Relaxed structures from a DFT study of these cases:
- an O vacancy with added 2 H near the interface of Al2O3 on Ga-terminated GaAs(001)
- an O vacancy near the interface of Al2O3 on Ga-terminated GaAs(001)

They can include metastable forms and reference structures, such as a clean host or a free molecule. Learned potentials proposed many of the starting structures, and made any amorphous part.

A periodic cell (Al56As48Ga56H4O94, charge +2), relaxed in r2SCAN:
258
Lattice="11.3358 0 0 0 11.3358 0 -0.0466 0.1965 31.2178" pbc="T T T"
Ga 8.65 8.701 0.187
Ga 8.158 2.738 0.28
O 1.787 4.129 0.258
Ga 2.565 8.814 0.257
Ga 0.114 11.24 0.342
Ga 5.777 5.479 0.365
Ga 5.262 0.465 0.512
Ga 2.865 2.908 1.007
As 9.818 4.27 1.397
As 1.267 7.128 1.489
As 7.064 7.24 1.498
As 4.107 10.035 1.717
As 9.897 10.03 1.768
As 1.343 1.318 1.916
As 6.977 1.428 1.887
As 4.38 4.41 2.006
Ga 8.46 5.704 2.928
Ga 11.219 2.928 3.004
Ga 5.609 8.571 3.011
Ga 2.692 5.809 3.059
Ga 11.302 8.495 3.068
Ga 8.45 11.341 3.217
Ga 2.786 11.319 3.301
Ga 5.716 2.917 3.357
As 9.863 1.508 4.521
As 1.337 4.294 4.462
As 9.863 7.07 4.457
As 4.178 7.179 4.474
As 7.009 9.903 4.543
As 4.217 1.452 4.629
As 7.155 4.382 4.586
As 1.34 9.877 4.59
Ga 2.749 2.885 5.944
Ga 5.604 5.742 5.898
Ga 11.275 5.68 5.909
Ga 8.454 8.472 5.912
Ga 11.274 11.37 5.917
Ga 8.494 2.89 5.981
Ga 2.801 8.519 5.976
Ga 5.637 11.346 5.99
As 4.213 4.292 7.327
As 1.377 7.074 7.345
As 9.876 9.916 7.321
As 1.362 1.422 7.362
As 7.069 1.447 7.366
As 9.905 4.27 7.396
As 7.03 7.093 7.369
As 4.216 9.925 7.392
Ga 5.618 2.853 8.746
Ga 11.299 8.496 8.741
Ga 8.489 11.338 8.742
Ga 11.291 2.82 8.788
Ga 2.803 5.681 8.755
Ga 8.439 5.654 8.775
Ga 5.64 8.515 8.791
Ga 2.786 11.331 8.776
As 4.239 1.397 10.165
As 9.883 1.381 10.217
As 1.405 4.235 10.152
As 7.027 4.235 10.218
As 4.205 7.099 10.202
As 9.886 7.064 10.164
As 1.378 9.885 10.202
As 7.103 9.922 10.171
Ga 2.797 2.797 11.532
Ga 11.305 5.622 11.541
Ga 8.429 2.772 11.616
Ga 5.613 5.687 11.607
Ga 2.796 8.487 11.649
Ga 8.502 8.488 11.574
Ga 5.693 11.327 11.563
Ga 11.306 11.284 11.62
As 1.431 1.375 12.983
As 4.164 4.219 12.956
As 9.922 4.174 12.959
As 1.342 7.005 13.033
As 7.061 7.128 13.003
As 4.297 9.933 13
As 7.037 1.351 13.104
As 9.918 9.831 13.072
Ga 8.542 5.677 14.264
Ga 2.974 0.096 14.385
Ga 11.287 2.699 14.378
Ga 5.563 2.869 14.39
Ga 2.681 5.498 14.405
Ga 0.043 8.451 14.511
Ga 5.635 8.51 14.474
Ga 8.459 11.177 14.479
As 7.122 4.277 15.621
As 4.225 6.858 15.688
As 1.746 9.838 15.721
As 9.983 1.183 15.846
As 1.243 4.077 15.915
As 9.832 6.98 15.902
As 4.151 1.626 15.98
As 7.03 9.901 16.074
Ga 8.473 2.756 16.874
Ga 5.737 5.601 17.096
Ga 0.377 11.229 17.077
Ga 5.845 0.427 17.228
Ga 10.848 5.178 17.214
Ga 3.119 8.322 17.183
Ga 8.082 7.987 17.284
Ga 2.362 2.647 17.586
O 7.137 1.833 17.921
O 9.52 3.929 17.931
O 6.635 7.031 17.988
H 1.699 7.832 17.974
H 4.998 4.578 18.065
O 1.332 1.141 18.234
O 4.375 8.53 18.536
O 0.163 10.081 18.547
O 4.725 11.356 18.684
H 9.864 8.815 18.775
O 9.181 8.125 18.9
O 2.738 3.889 18.983
O 0.021 5.261 19.005
Al 1.194 8.732 19.373
Al 5.804 7.685 19.544
Al 7.375 2.343 19.608
Al 10.099 3.951 19.642
O 2.349 10.027 19.703
Al 1.12 11.378 19.681
Al 4.167 9.835 19.767
O 6.471 3.837 20.02
Al 4.295 4.185 19.992
Al 5.098 0.896 20.125
O 9.076 2.411 20.067
Al 1.357 4.701 20.098
O 4.811 6.057 20.124
O 6.198 9.455 20.168
O 0.307 3.179 20.346
O 1.844 7.148 20.315
O 6.805 0.841 20.359
O 7.283 6.956 20.467
O 4.3 2.372 20.708
Al 8.81 7.775 20.66
O 11.281 8.67 20.684
O 10.823 11.412 20.668
O 9.064 4.941 20.796
Al 7.256 5.231 20.824
Al 3.443 6.802 21.036
O 1.829 0.968 21.094
O 4.161 8.445 21.069
Al 9.678 1.28 21.246
O 2.916 4.86 21.205
O 8.719 9.436 21.201
Al 7.292 10.549 21.161
O 4.297 11.101 21.215
Al 0.468 7.149 21.519
O 0.341 5.359 21.623
Al 10.383 9.943 21.581
Al 0.865 2.281 21.725
Al 3.369 1.287 21.879
O 8.515 0.385 22.138
O 9.851 7.137 22.061
Al 9.983 5.276 22.384
Al 4.992 9.339 22.379
O 6.723 5.245 22.512
O 10.687 1.949 22.559
O 2.146 2.86 22.82
O 6.452 10.377 22.8
O 3.48 6.674 22.896
Al 2.889 4.623 23.022
O 0.966 7.717 23.119
O 6.035 7.928 23.058
O 6.624 2.164 23.252
O 8.977 3.891 23.263
Al 5.357 6.245 23.331
O 10.767 9.866 23.288
O 3.959 0.901 23.486
Al 7.191 3.838 23.512
O 4.552 4.483 23.573
O 3.642 9.456 23.59
Al 7.651 0.39 23.723
Al 10.577 7.613 23.904
Al 2.563 7.981 23.878
Al 9.805 2.509 23.994
O 10.606 5.819 24.021
Al 7.165 8.871 24.115
O 1.466 0.778 24.285
Al 5.322 1.644 24.305
O 8.26 10.224 24.515
Al 0.352 10.757 24.492
Al 3.034 10.966 24.491
O 1.983 4.538 24.579
Al 1.531 2.663 24.651
O 8.763 7.841 24.677
O 8.74 1.429 24.812
O 11.13 3.13 24.939
O 1.727 9.752 25.046
O 6.767 4.27 25.145
O 5.247 6.349 25.073
O 6.418 0.519 25.194
Al 4.955 4.513 25.385
Al 10.839 4.836 25.431
O 4.637 2.706 25.497
O 2.283 7.245 25.533
Al 9.46 9.442 25.54
O 10.98 8.228 25.592
O 6.105 9.002 25.618
O 10.584 10.832 25.849
O 3.976 11.454 25.944
Al 2.209 5.518 26.085
O 9.349 5.176 26.327
Al 5.82 7.38 26.35
Al 1.285 8.533 26.288
Al 7.788 1.176 26.421
O 2.009 2.371 26.397
Al 5.639 10.566 26.394
Al 8.923 7.128 26.541
Al 3.69 1.793 26.627
O 3.735 4.9 26.642
Al 7.562 4.603 26.72
O 0.581 5.274 26.765
O 7.297 6.539 26.805
O 7.906 2.816 27.014
O 8.829 8.936 27.103
O 6.691 0.178 27.598
O 4.599 7.267 27.599
Al 10.536 11.143 27.583
O 9.07 0.734 27.795
Al 0.847 2.342 27.809
O 6.02 4.551 27.798
O 2.071 9.061 27.788
O 4.799 9.873 27.848
O 0.7 0.595 28.042
O 10.649 3.195 27.992
O 9.915 6.949 28.016
Al 10.365 5.203 28.136
O 4.331 1.7 28.237
Al 4.476 5.57 28.276
Al 8.986 2.677 28.425
Al 3.727 8.561 28.411
O 10.989 9.726 28.499
O 8.588 4.538 28.739
Al 9.631 8.584 28.795
Al 4.777 11.325 28.81
O 2.935 5.477 29.03
Al 1.406 10.38 28.954
O 1.855 2.881 29.142
Al 7.666 11.473 29.232
Al 6.907 4.848 29.308
O 2.993 11.324 29.328
Al 3.121 1.753 29.567
O 0.061 5.354 29.613
O 8.415 9.86 29.723
Al 1.695 4.625 29.806
O 5.613 5.995 29.762
O 8.258 1.864 29.87
O 3.526 8.515 30.088
O 5.989 11.456 30.085
H 10.75 0.933 30.417
O 9.776 7.744 30.486
O 1.152 10.124 30.722
O 6.895 4.216 30.942
O 3.951 1.983 31.076
Ga 10.837 6.275 31.173

A periodic cell (Al56As48Ga56H4O94), relaxed in r2SCAN:
258
Lattice="11.3358 0 0 0 11.3358 0 -0.0466 0.1965 31.2178" pbc="T T T"
Ga 8.661 8.7 0.182
Ga 2.57 8.82 0.247
Ga 8.159 2.749 0.282
O 1.75 4.108 0.266
Ga 5.786 5.503 0.347
Ga 0.124 11.253 0.327
Ga 5.266 0.473 0.509
Ga 2.865 2.909 0.997
As 9.819 4.287 1.391
As 1.265 7.146 1.484
As 7.066 7.259 1.494
As 4.107 10.047 1.709
As 9.899 10.051 1.754
As 1.341 1.329 1.914
As 6.971 1.449 1.888
As 4.374 4.433 1.977
Ga 8.463 5.728 2.923
Ga 11.223 2.953 2.997
Ga 5.613 8.594 3.009
Ga 2.695 5.831 3.051
Ga 11.3 8.521 3.062
Ga 8.453 0.029 3.211
Ga 5.707 2.95 3.345
Ga 2.786 11.336 3.296
As 9.856 7.104 4.446
As 9.859 1.542 4.51
As 1.334 4.327 4.453
As 4.176 7.208 4.463
As 7.006 9.935 4.535
As 4.209 1.485 4.614
As 7.148 4.414 4.572
As 1.335 9.905 4.583
Ga 11.271 0.072 5.914
Ga 2.744 2.919 5.94
Ga 11.272 5.722 5.903
Ga 5.602 5.778 5.896
Ga 8.45 8.508 5.912
Ga 5.63 0.05 5.983
Ga 8.488 2.929 5.974
Ga 2.798 8.553 5.971
As 4.204 4.335 7.314
As 1.365 7.125 7.334
As 9.868 9.962 7.309
As 1.353 1.465 7.353
As 7.057 1.493 7.35
As 9.897 4.317 7.378
As 7.021 7.136 7.36
As 4.204 9.971 7.378
Ga 5.611 2.903 8.745
Ga 2.787 5.726 8.745
Ga 11.299 8.562 8.747
Ga 8.478 11.389 8.733
Ga 11.28 2.872 8.784
Ga 8.441 5.707 8.775
Ga 5.622 8.559 8.788
Ga 2.777 11.378 8.781
As 1.391 4.29 10.138
As 9.891 7.126 10.148
As 7.085 9.978 10.146
As 9.865 1.44 10.196
As 4.222 1.457 10.155
As 7.025 4.287 10.199
As 4.17 7.153 10.179
As 1.361 9.962 10.214
Ga 2.774 2.855 11.541
Ga 8.426 2.83 11.622
Ga 5.591 5.741 11.574
Ga 11.312 5.693 11.55
Ga 8.503 8.562 11.554
Ga 5.677 11.382 11.554
Ga 11.291 11.39 11.646
Ga 2.765 8.533 11.661
As 9.918 4.245 12.94
As 4.154 4.282 12.926
As 7.043 7.189 12.922
As 1.376 1.51 13.025
As 4.263 10.003 12.969
As 7.021 1.406 13.085
As 1.33 7.063 13.052
As 9.903 9.918 13.051
Ga 8.512 5.747 14.21
Ga 2.895 0.142 14.361
Ga 5.508 2.895 14.375
Ga 2.677 5.519 14.434
Ga 5.665 8.592 14.401
Ga -0.017 2.938 14.504
Ga 11.281 8.483 14.524
Ga 8.469 11.271 14.492
As 7.095 4.312 15.538
As 4.303 6.934 15.584
As 1.716 9.856 15.693
As 9.984 1.316 15.862
As 4.07 1.645 15.942
As 9.783 6.977 15.855
As 7.01 9.955 16.03
As 1.199 4.399 16.066
Ga 8.311 2.759 16.864
Ga 5.747 5.639 17.036
Ga 3.3 8.393 17.141
Ga 0.359 11.268 17.056
Ga 5.747 0.413 17.183
Ga 8.062 8.004 17.206
Ga 2.284 2.719 17.558
Ga 0.101 6.362 17.743
O 6.977 1.742 17.856
H 2.054 7.834 17.946
H 4.961 4.647 17.978
O 6.66 7.026 17.967
O 1.311 1.144 18.243
O 8.688 3.631 18.435
O 4.549 8.582 18.524
O 0.101 10.093 18.501
H 9.799 8.84 18.747
O 4.71 11.304 18.686
O 9.084 8.185 18.881
O 2.744 3.831 19.027
O 11.248 4.92 18.981
Al 1.091 8.608 19.182
Al 7.519 2.439 19.464
Al 5.827 7.646 19.54
O 2.28 9.928 19.63
Al 9.981 3.816 19.689
Al 1.103 11.31 19.664
Al 4.081 9.801 19.757
O 6.373 3.798 20.049
Al 4.336 4.107 20.03
Al 5.205 0.855 20.089
Al 1.307 4.564 20.138
O 4.82 6.033 20.124
O 6.907 0.805 20.308
O 9.078 2.322 20.347
O 1.823 6.996 20.255
O 6.171 9.374 20.422
O 0.279 3.061 20.472
O 7.291 6.905 20.454
Al 8.801 7.75 20.646
O 11.29 8.599 20.637
O 4.324 2.283 20.706
O 10.855 11.328 20.738
Al 7.236 5.179 20.811
O 9.037 4.902 20.863
Al 3.421 6.735 21.003
O 4.036 8.409 21.048
O 1.853 0.862 21.123
O 2.934 4.781 21.225
O 8.738 9.402 21.228
Al 7.338 10.56 21.218
O 4.339 11.045 21.182
Al 9.719 1.166 21.388
Al 0.496 7.095 21.48
O 0.335 5.314 21.634
Al 10.422 9.833 21.584
Al 3.426 1.175 21.822
Al 0.884 2.151 21.8
O 9.861 7.119 22.06
O 8.528 0.303 22.244
Al 5.061 9.299 22.231
Al 9.987 5.251 22.39
O 6.732 5.204 22.522
O 10.745 1.783 22.713
O 2.13 2.824 22.867
O 3.504 6.621 22.881
O 6.468 10.356 22.872
Al 2.893 4.568 23.021
O 6.05 7.893 23.035
O 1.003 7.682 23.081
O 6.652 2.13 23.274
O 9.016 3.849 23.317
Al 5.364 6.217 23.306
O 10.762 9.758 23.32
O 3.982 0.868 23.463
Al 7.224 3.805 23.511
O 3.694 9.428 23.538
O 4.557 4.434 23.578
Al 7.645 0.369 23.782
Al 2.611 7.96 23.82
Al 10.606 7.618 23.871
O 10.618 5.817 24.029
Al 9.827 2.467 24.058
Al 7.137 8.893 24.09
O 1.498 0.732 24.306
Al 5.322 1.634 24.289
Al 3.073 10.915 24.448
Al 0.374 10.716 24.477
O 1.991 4.516 24.59
O 8.243 10.216 24.594
Al 1.54 2.629 24.656
O 8.78 7.833 24.684
O 8.736 1.414 24.879
O 11.149 3.109 24.997
O 1.757 9.705 25.002
O 5.263 6.314 25.059
O 6.403 0.523 25.232
O 6.773 4.228 25.15
Al 4.956 4.484 25.368
Al 10.865 4.83 25.427
O 4.629 2.678 25.496
O 2.324 7.223 25.502
Al 9.478 9.412 25.531
O 11.006 8.193 25.595
O 6.094 8.979 25.617
O 10.614 10.802 25.845
O 3.973 11.41 25.938
Al 2.232 5.506 26.062
Al 1.32 8.501 26.248
O 9.369 5.149 26.341
Al 5.828 7.354 26.328
Al 7.777 1.17 26.45
O 2.021 2.343 26.406
Al 5.637 10.542 26.384
Al 8.941 7.115 26.523
Al 3.692 1.747 26.612
Al 7.57 4.588 26.707
O 3.752 4.889 26.651
O 0.606 5.273 26.771
O 7.313 6.521 26.794
O 7.91 2.808 27.057
O 8.855 8.925 27.111
O 4.608 7.25 27.589
Al 10.538 11.116 27.574
O 6.674 11.504 27.629
O 9.069 0.705 27.816
Al 0.857 2.322 27.804
O 6.05 4.544 27.818
O 2.082 9.047 27.763
O 4.818 9.855 27.855
O 0.701 0.577 28.041
O 10.667 3.181 28.008
O 9.92 6.932 28.015
Al 10.387 5.194 28.128
O 4.348 1.692 28.223
Al 4.511 5.555 28.273
Al 9.004 2.679 28.449
Al 3.737 8.551 28.398
O 11.001 9.715 28.516
O 8.631 4.531 28.783
Al 9.646 8.567 28.785
Al 4.827 11.326 28.788
Al 1.421 10.37 28.935
O 1.861 2.857 29.145
O 3.017 5.411 29.103
Al 7.689 11.466 29.239
Al 6.948 4.867 29.312
O 3.02 11.309 29.308
Al 3.139 1.736 29.55
O 0.097 5.363 29.601
O 5.675 6.042 29.749
O 8.422 9.851 29.727
Al 1.714 4.6 29.81
O 8.277 1.859 29.89
O 3.507 8.487 30.074
O 6.007 11.456 30.098
H 10.762 0.949 30.407
O 9.785 7.737 30.484
O 1.169 10.142 30.714
O 6.89 4.221 30.941
O 3.951 1.982 31.067
Ga 10.855 6.271 31.161

A periodic cell (Al56As48Ga56H4O94, charge -1, net moment 1 μB), relaxed in r2SCAN:
258
Lattice="11.3358 0 0 0 11.3358 0 -0.0466 0.1965 31.2178" pbc="T T T"
Ga 8.67 8.719 0.18
Ga 2.581 8.838 0.233
Ga 8.164 2.767 0.28
O 1.715 4.089 0.289
Ga 5.798 5.536 0.348
Ga 0.14 11.268 0.325
Ga 5.271 0.489 0.489
Ga 2.878 2.913 0.985
As 9.835 4.301 1.386
As 1.282 7.161 1.477
As 7.09 7.277 1.506
As 4.126 10.059 1.7
As 9.917 10.064 1.753
As 1.366 1.331 1.917
As 6.979 1.459 1.881
As 4.385 4.445 1.962
Ga 8.49 5.743 2.918
Ga 11.251 2.97 2.976
Ga 2.716 5.847 3.036
Ga 5.639 8.615 3.002
Ga 11.325 8.537 3.054
Ga 8.475 0.051 3.199
Ga 5.727 2.969 3.331
Ga 2.814 11.344 3.294
As 1.363 4.339 4.439
As 9.888 7.117 4.443
As 9.89 1.561 4.495
As 4.206 7.222 4.45
As 7.036 9.954 4.528
As 4.238 1.5 4.607
As 7.174 4.429 4.562
As 1.364 9.915 4.583
Ga 11.302 0.094 5.9
Ga 2.778 2.939 5.927
Ga 11.31 5.734 5.891
Ga 5.636 5.8 5.884
Ga 8.487 8.529 5.901
Ga 5.665 0.069 5.973
Ga 8.528 2.95 5.96
Ga 2.838 8.564 5.963
As 1.389 1.485 7.34
As 7.1 1.512 7.33
As 4.244 4.352 7.3
As 1.414 7.126 7.321
As 7.062 7.156 7.349
As 9.905 9.983 7.298
As 9.941 4.334 7.372
As 4.247 9.983 7.368
Ga 8.513 0.077 8.722
Ga 5.665 2.928 8.723
Ga 2.837 5.736 8.745
Ga 0.017 8.575 8.714
Ga 2.82 0.062 8.761
Ga -0.006 2.892 8.782
Ga 8.491 5.734 8.763
Ga 5.673 8.58 8.783
As 4.281 1.475 10.118
As 1.448 4.298 10.147
As 9.946 7.161 10.123
As 7.126 10.007 10.145
As 9.908 1.456 10.181
As 7.08 4.31 10.18
As 4.232 7.163 10.171
As 1.416 9.961 10.18
Ga 2.857 2.853 11.532
Ga 0.03 5.733 11.529
Ga 8.575 8.605 11.54
Ga 5.707 0.077 11.553
Ga 8.483 2.862 11.609
Ga 5.661 5.758 11.574
Ga 2.838 8.558 11.645
Ga -0.009 11.368 11.6
As 1.473 1.419 12.943
As 4.244 4.278 12.922
As 9.973 4.296 12.912
As 7.114 7.242 12.893
As 1.387 7.109 13.028
As 4.315 10.024 12.978
As 7.074 1.436 13.064
As 9.958 9.945 13.072
Ga 8.534 5.787 14.2
Ga 0.079 2.863 14.309
Ga 5.586 2.882 14.409
Ga 2.839 5.648 14.369
Ga 5.777 8.665 14.403
Ga 2.877 11.37 14.432
Ga 8.506 11.332 14.5
Ga 0.081 8.562 14.551
As 4.405 7.053 15.538
As 7.146 4.367 15.558
As 10.049 1.439 15.76
As 1.425 4.206 15.847
As 9.826 7.069 15.826
As 4.076 1.621 15.887
As 1.721 9.804 15.906
As 7.122 9.993 16.061
Ga 8.99 3.414 16.723
Ga 0.36 0.13 17.014
Ga 5.799 5.752 17.012
Ga 10.987 5.297 17.074
Ga 5.623 0.319 17.164
Ga 3.092 7.966 17.315
Ga 8.191 8.074 17.382
Ga 2.412 2.703 17.601
H 2.021 6.914 17.657
H 0.3 7.952 17.811
H 4.997 4.804 17.944
O 6.678 7.151 17.952
O 1.328 1.267 18.211
O 6.229 1.714 18.32
O 8.621 3.531 18.492
O 10.995 10.621 18.5
O 4.341 8.359 18.622
O 4.598 11.025 18.58
O 11.141 4.952 18.88
O 9.251 8.22 18.929
Al 10.972 8.895 18.861
O 2.809 3.888 18.974
O 2.064 10.028 19.445
Al 7.431 2.401 19.488
Al 5.813 7.608 19.576
Al 3.757 9.719 19.688
Al 1.024 11.388 19.668
Al 5.3 0.794 19.762
Al 9.954 3.78 19.773
O 6.347 3.797 20.131
Al 4.36 3.992 20.096
Al 1.323 4.731 20.105
O 4.877 6.047 20.213
O 1.789 6.586 20.245
O 6.928 0.637 20.387
O 9.025 2.277 20.379
O 0.286 3.131 20.405
O 7.339 6.856 20.403
O 6.145 9.197 20.514
O 4.356 2.155 20.554
Al 8.813 7.744 20.639
O 11.175 8.604 20.628
O 9.006 4.851 20.911
Al 7.209 5.177 20.857
O 10.869 11.309 20.899
Al 3.396 6.675 20.984
O 1.846 0.952 21.091
O 3.771 8.416 21.09
O 4.339 10.93 21.051
O 3.023 4.632 21.258
O 8.694 9.364 21.297
Al 7.285 10.474 21.268
Al 9.679 1.144 21.442
Al 0.503 7.086 21.394
Al 3.504 1.032 21.646
O 0.25 5.3 21.637
Al 10.356 9.825 21.69
Al 0.879 2.242 21.777
O 9.814 7.11 22.092
Al 4.972 9.295 22.125
O 8.552 0.243 22.334
Al 9.952 5.266 22.426
O 6.72 5.225 22.568
O 10.714 1.886 22.694
O 2.009 2.904 22.934
O 3.458 6.558 22.882
O 6.404 10.336 22.893
Al 2.877 4.547 23.044
O 0.987 7.7 23.01
O 5.958 7.884 23.029
O 6.634 2.138 23.276
Al 5.32 6.206 23.305
O 3.939 0.868 23.364
O 8.976 3.887 23.389
O 10.695 9.701 23.419
Al 7.189 3.814 23.54
O 3.643 9.437 23.52
O 4.549 4.407 23.597
Al 7.605 0.376 23.804
Al 2.596 7.944 23.757
Al 10.599 7.624 23.856
Al 9.798 2.492 24.076
O 10.624 5.83 24.057
Al 7.041 8.914 24.063
Al 5.258 1.645 24.231
O 1.451 0.742 24.31
Al 3.027 10.929 24.393
Al 0.342 10.725 24.512
O 1.983 4.538 24.643
O 8.158 10.216 24.641
Al 1.489 2.647 24.665
O 8.756 7.83 24.701
O 8.707 1.427 24.901
O 11.109 3.116 25.049
O 1.723 9.733 25.02
O 5.224 6.3 25.068
O 6.348 0.556 25.23
O 6.729 4.209 25.188
Al 4.913 4.476 25.376
Al 10.863 4.845 25.448
O 4.568 2.669 25.468
O 2.315 7.237 25.478
Al 9.44 9.408 25.505
O 10.991 8.174 25.613
O 6.033 8.973 25.613
O 10.565 10.807 25.86
O 3.931 11.413 25.892
Al 2.226 5.532 26.077
Al 1.309 8.504 26.228
Al 5.801 7.348 26.321
Al 5.592 10.551 26.343
Al 7.735 1.193 26.449
O 1.986 2.337 26.417
O 9.359 5.149 26.368
Al 8.93 7.124 26.513
Al 3.651 1.732 26.585
Al 7.549 4.598 26.71
O 3.737 4.896 26.696
O 0.599 5.295 26.807
O 7.295 6.525 26.795
O 7.896 2.821 27.088
O 8.848 8.936 27.118
O 6.634 0.179 27.627
O 4.593 7.251 27.605
Al 10.499 11.107 27.584
O 9.032 0.701 27.843
Al 0.836 2.32 27.809
O 2.06 9.042 27.765
O 4.788 9.871 27.831
O 6.058 4.552 27.864
O 10.658 3.185 28.035
O 9.891 6.934 28.032
O 0.667 0.576 28.052
Al 10.388 5.205 28.133
O 4.331 1.699 28.193
Al 4.524 5.558 28.297
Al 3.723 8.567 28.385
Al 8.996 2.695 28.467
O 10.983 9.723 28.543
O 8.654 4.538 28.836
Al 9.633 8.568 28.775
Al 4.842 11.347 28.753
Al 1.407 10.379 28.922
O 1.845 2.853 29.155
O 3.088 5.362 29.213
Al 7.686 11.476 29.224
Al 6.975 4.903 29.333
O 3.017 11.316 29.296
Al 3.138 1.741 29.529
O 0.119 5.385 29.603
O 8.406 9.858 29.738
Al 1.719 4.588 29.83
O 5.726 6.103 29.765
O 8.275 1.869 29.91
O 3.512 8.49 30.067
O 6.002 11.471 30.087
H 10.767 0.983 30.429
O 9.79 7.75 30.495
O 1.177 10.156 30.713
O 3.955 1.993 31.05
O 6.893 4.245 30.962
Ga 10.864 6.288 31.151
